DFT results

- GaO3Sc in #167: MS0 volume 10.4 Å³/atom
- Hf2Rh in #140: GGA-PBEsol Drude plasma energy (mean over directions) 3.488 eV, Drude plasma energy (in the basal plane) 3.365 eV, Drude plasma energy (along c) 3.721 eV, resistivity times mean free path, ρλ (mean over directions) 11.36 10⁻¹⁶ Ω m², resistivity times mean free path, ρλ (in the basal plane) 11.30 10⁻¹⁶ Ω m², resistivity times mean free path, ρλ (along c) 11.49 10⁻¹⁶ Ω m²
- InGa3N4 in P-4m2, +1.5% uniaxial strain along [100]: GGA-PBEsol energy relative to the unstrained cell 1.822 meV/atom, uniaxial stress, positive in tension 3.440 GPa
- Hf2S in #194, biaxial ε∥ = -2.4%, (10-10) plane: HSE06 hybrid DFT (remark: without LO-TO splitting) highest zone-center phonon frequency 345 cm-1
- GeSiTi2 in #10: HSE06 hybrid DFT (remark: without LO-TO splitting) highest zone-center phonon frequency 354 cm-1
- CdNa2Te2 in #156: SOGGA mean electron effective mass 0.08 m_e
- B2 CoAl in Pm-3m: HSE06 hybrid DFT density of states within about 0.2 eV of the Fermi level 0.200 states/eV per atom, mean Fermi velocity 3.567 10⁵ m/s
- Al2In2N3Sb in #8: SevenNet-l3i5 (machine-learned potential) lowest optical phonon at the zone centre (negative if imaginary) 45.48 cm⁻¹
- F2K3Rb3Te2 in #69: GGA-PBEsol volume 30.6 Å³/atom
- cubic AlN in #216, at p = 4 GPa: r2SCAN meta-GGA lattice constant a 4.341 Å, density 3.329 g/cm³, mean distance to the nearest neighbour 1.880 Å, shortest distance from N to its first shell of neighbours 1.880 Å, longest distance from N to its first shell of neighbours 1.880 Å, change in volume -1.803 %; vs expt.: AlN (phase not stated) at ambient pressure: density = 3.26 g/cm³ (298 K, hexagonal); AlN (zincblende, F-43m) at ambient pressure: a = 4.38 Å
- Au4CaPd in #216: HISS volume 19.5 Å³/atom
- CGaTaZr in #164: GGA-PBEsol volume 15.2 Å³/atom
- AsIn2N in #156, biaxial ε∥ = +1.5%, (10-10) plane: GGA-PBEsol density of states within about 0.2 eV of the Fermi level 0.203 states/eV per atom, mean Fermi velocity 3.494 10⁵ m/s, Drude plasma energy (mean over directions) 2.365 eV, resistivity times mean free path, ρλ (mean over directions) 44.18 10⁻¹⁶ Ω m², energy relative to the unstrained cell 3.806 meV/atom, mean in-plane stress, positive in tension 1.815 GPa
- CoPdNi2 in P4/mmm: r²SCAN+SOC density of states within about 0.2 eV of the Fermi level 1.272 states/eV per atom, largest spin moment on one atom 2.139 μB, largest orbital moment on one atom, in size 0.107 μB
- HfS in #109, biaxial ε∥ = -1%, (001) plane: r2SCAN meta-GGA volume 16.9 Å³/atom
- AsLa2Ni2Sb in #38: r2SCAN meta-GGA density of states within about 0.4 eV of the Fermi level 0.506 states/eV per atom, highest zone-centre vibration of the computed cell 250.9 cm⁻¹
- AsGa3InP3 in #160: HISS calculated smallest direct gap 1.579 eV
- Mg2N3Ta in #36: optB86b-vdW (remark: doubtful: it includes the strain energy of another functional's geometry) formation energy -1.23 eV/atom
- AuC2Rb in #123, under uniaxial strain of -1.5% in the [001] direction: WC volume 25.3 Å³/atom
- As2K3Na2Rb in #156, under uniaxial strain of -3% in the [11-20] direction: GGA-PBEsol calculated band gap 0.15 eV
- Al4GaN5 in #44, ε = +1% along [100], all other strain components zero: GGA-PBEsol energy relative to the unstrained cell 1.235 meV/atom, uniaxial stress, positive in tension 3.861 GPa
- HfP2Ta3 in #107: GGA-PBEsol formation energy -0.73 eV/atom
- AuCu2S4Sb in #121, under uniaxial strain of -2% in the [001] direction: PET-MAD-S 1.6 (machine-learned potential) lowest optical phonon at the zone centre (negative if imaginary) -33.95 cm⁻¹
- CGa3N3Sn in #6: r²SCAN+D3(BJ)-ATM lowest optical phonon at the zone centre (negative if imaginary) 113.2 cm⁻¹
- InTi3 in #69: GGA-PBEsol (remark: doubtful: the average over energy may be far from the value at the Fermi level itself, and can even change the other way) density of states within about 0.4 eV of the Fermi level 1.143 states/eV per atom
- SrAl2Ge2O8 in P-3: GGA-PBEsol formation energy -2.49 eV/atom
- HfLiRhSn in #216: r2SCAN meta-GGA volume 16.4 Å³/atom
- MgO2Zn in #156, ε = +4.5% along [0001], all other strain components zero: vdW-DF-cx energy relative to the unstrained cell 11.70 meV/atom, uniaxial stress, positive in tension 7.019 GPa
- Be5Sc in #191: MS2 volume 10.3 Å³/atom
- Ge3Ru4Zr in #229: rev-vdW-DF2 density of states within about 0.4 eV of the Fermi level 0.374 states/eV per atom, energy of mixing from RuGe and RuZr in the Pm-3m structure -32.95 meV/atom
- AlMn3V2 in #65, under uniaxial strain of +0.8% in the [100] direction: r2SCAN meta-GGA (remark: doubtful) longest distance from Mn to its first shell of neighbours 3.043 Å, mean transverse strain -0.095 %
- Co4Ni in Immm, +2.4% biaxial strain in the (100) plane: MS0 density of states within about 0.2 eV of the Fermi level 0.636 states/eV per atom, spin polarisation near the Fermi level -52.03 %, largest spin moment on one atom 1.781 μB